Formula	Symmetry	System	Functional	Remark	Result
amorphous SiO2 with 4.1 OH per nm²	-	tricarbonyl(trimethylenemethane)ruthenium adsorbed on a full inhibitor layer of butanoic acid (bound by nPrCOOH + OH* → C4H7O2* + H2O; 3.4 per nm²), 1.45 nm² cell	rev-vdW-DF2//r2SCAN+rVV10	not checked against measurements; one patch of a glass that a learned potential made; the slab has a lower form	molecular adsorption energy (negative if bound) -0.63 eV
GaInO4Zn	P2/m	native O interstitial, ordered-cation model, N↑ − N↓ equivalent to 1 μB at q = -1 and 0 μB at q = -2	HSE	one charge is never the lowest (negative U)	mass-weighted displacement ΔQ between the charge states (-1/-2) 4.35 amu^½ Å; largest displacement of an atom between the charge states (-1/-2) 0.47 Å
Ru(CH2CHCH2)2(cod)/H2 thermal ALD process for Ru on Ru(0001)	-	doses: 10 Pa for 2 s then 100 Pa for 10 s, with 5 s purges, cod: 1,5-cyclooctadiene	a mean-field microkinetic model on r2SCAN+rVV10//rev-vdW-DF2 (worse than guessing on published processes)	this model missed its lab check; the model has no sink for the precursor's carbon, so any that stays limits growth; no growth of Ru; that may be false, as this functional puts deposition too far uphill	net Ru growth per cycle (300 °C) 0.00 atoms/nm²